{"compound": "cubic Mo", "space_group": "Im-3m", "system": "B-H interstitial pair, supercell: 108 sites, separation: 1.91 Å, shared host neighbors: 3, Mo neighbors: 6 for B, 4 for H", "method": "r²SCAN", "relaxation volume change ΔV_rel on pairing [Å^3]": -0.3, "maximum host-atom displacement [Å]": 0.43, "QTAIM atomic charge q(B) [e]": -0.93, "minimum B-Mo distance [Å]": 1.99, "QTAIM atomic charge q(H) [e]": -0.45, "minimum H-Mo distance [Å]": 1.80}
{"compound": "an O vacancy near the interface of Al2O3 on Si(001)", "system": "6.7 Å into the amorphous Al2O3 from interface 2, the lower (001) face of Si against Al2O3, at a site bonded to 3 Al", "method": "r²SCAN", "remark": "one site in one model; a lower structure may be missing; the same calculation in HSE06 missed its lab check", "effective correlation energy U_eff at charge state +1 [eV]": 0.30}
{"compound": "amorphous Al2O3 film between (110)-oriented molybdenum electrodes", "system": "Al atom (bonded to 4 O at 1.70 to 1.82 Å; 5.2 Å into the amorphous Al2O3 from the electrode's outer plane) in a stack", "method": "PBEsol ΔSCF on r2SCAN geometries", "remark": "atoms' shifts narrowly missed their lab check; one small model of the interface; the stack has a lower, rebuilt form; the oxide's binding energies are probably too high", "Fermi-level-referenced Al 2p binding energy (calibrated with one measured line) [eV]": 75.01}
{"compound": "β-Ga2O3", "space_group": "C2/m", "system": "point defect P_O, oxygen site having 4 gallium neighbours, mean distance 2.01 Å, excess of spin-up over spin-down worth 1 μB at charge +4 and 0 μB at charge +3", "method": "HSE", "remark": "it has rearranged away from the named sites; one charge is never the lowest (negative U); the same atoms are lower as another defect; an unsure charge correction; one vibration describes it poorly; the host also self-traps holes; such barriers missed their lab check, and real ones can be far lower", "classical activation energy for hole capture at charge +3, from the CC diagram [eV]": 0.03, "nonradiative hole capture barrier in the Marcus approximation, charge state +3 before capture [eV]": 0.00}
{"compound": "C diffusion along the Σ3(112)[1-10] symmetric tilt GB in fcc Ir", "method": "GGA-PBEsol", "remark": "the same calculation in r2SCAN missed its lab check", "substitutional carbon energy relative to the most stable carbon state there [eV]": 1.22, "relative energy of interstitial C, referenced to the most stable C state there [eV]": 0.00}
{"compound": "cubic In2O3", "system": "point defect Si_i, in the q = +4 charge state", "method": "GGA-PBEsol", "separation between the silicon atom and each of its 2 nearest oxygen atoms [Å]": 1.63, "stretching force constant between silicon and each of its 2 nearest oxygen atoms [eV/Å²]": 24.9, "3rd to 4th shortest Si–O interatomic distance [Å]": 1.66, "Si–O bond-stretching force constant k (3rd–4th closest O atoms) [eV/Å²]": 20.7}
{"compound": "alpha-Al2O3", "space_group": "R-3c", "system": "Ge on Al's site next to Zn on Al's site, in its lowest form at each charge", "method": "DD-r2SCAN", "remark": "the pair may not be bound; not checked against measurements", "minimum eigenvalue of the elastic dipole tensor P(q = -2), electron chemical potential at the VBM (positive for a defect that expands the host) [eV]": 11.8, "second-largest principal value of the elastic dipole tensor Pij at q = -2 with the Fermi level at the valence band edge (positive sign for expansion) [eV]": 39.3, "elastic dipole tensor, max. principal value (q = -2, EF at VBM, > 0 for expansion) [eV]": 44.6}
{"compound": "bixbyite O3Y2", "system": "Ca_Y–N_O, charge +2, spin 1, on the Y site with 6 O at a mean 2.28 Å, about C1 symmetry, nucleus: Y with 6 O at 2.16 to 2.63 Å, 3.4 Å from the atom with the most spin", "method": "PBEsol on HSE06 geometries", "remark": "the isotropic part lacks core polarization", "A_iso(⁸⁹Y) [MHz]": -2.78, "axial component b of the ⁸⁹Y hyperfine tensor (where A∥ = a + 2b) [MHz]": -0.71}
{"compound": "CH3N(CH3)CH2C(CH3)O_ads → CH3CCH2N(CH3)CH3_ads + O_ads on aluminum-terminated Ni2Al3(10-11)", "method": "harmonic transition-state theory on r2SCAN+rVV10//rev-vdW-DF2", "remark": "the same calculation in rev-vdW-DF2 missed its lab check on barriers; the barrier may be far too high, as the path may not begin at the reactant's lowest pose", "log₁₀ of the forward rate constant kf (s⁻¹) at 200 °C": 3.8, "log₁₀ of the forward rate constant kf (s⁻¹) at 300 °C": 5.5, "log₁₀ of the forward rate constant kf (s⁻¹) at 400 °C": 6.7, "log10 kb (s⁻¹ per site, unit coverages) at 300 °C": -7.9, "log10 of the reactive sticking coefficient at 300 °C": 0.0}
{"compound": "cubic Cu", "space_group": "Fm-3m", "system": "substitutional Zn-Cl pair (both on Cu sites), 108-site supercell, pair separation 4.39 Å, lattice-site separation 4.37 Å, 2 common host neighbors", "method": "r²SCAN", "remark": "this method missed its lab check on indium's pairs in Cu and Ag", "pair binding energy (positive when binding is favorable) [eV]": -0.011}
{"compound": "α-cristobalite SiO2(101) surface with 4.9 single silanol groups/nm²", "system": "reaction O-AlMe2* + iPrOH → O-AlMe(OiPr)* + CH4 (co-reactant's ligand exchange; following O-H* + AlMe3 → O-AlMe2* + CH4; the grafted Al is bonded to one O and one OH of the surface), 1.63 nm² surface cell", "method": "HSE06-D3(BJ)//r2SCAN+rVV10", "remark": "not checked against measurements", "initial-state adsorption energy ΔE_ads (negative if energetically favourable) [eV]": -1.10, "reaction energy after byproduct desorption, relative to the separated reactants [eV]": -1.07, "E_rxn at the preferred site among those considered (non-interacting reactants to non-interacting products) [eV]": -1.94, "net energy change for adsorption plus surface reaction, starting from separated reactants and excluding product desorption [eV]": -1.34, "energy required to desorb the gaseous product [eV]": 0.27}
{"compound": "monoclinic HfO2", "space_group": "P21/c", "system": "Ti on Hf's site next to interstitial H, net spin 0 μB at charge +1 and 1 μB at charge 0, in a metastable form at charge +1", "method": "r²SCAN", "remark": "this method missed its lab check", "(+/0) donor level above the valence band [eV]": 2.88, "(+/0) donor level below the conduction band [eV]": 1.71}